[HSE06] hexagonal Ag3Sb (space group P6_3/mmc): computed energy gap = 0.00 eV [lab value: Ag3Sb (phase not stated): band gap = 0 eV (metallic, no gap)]
[PBE+U] monoclinic Ba2MnO9V2 (space group P2_1): magnetic moment = 0.21 μ_B/atom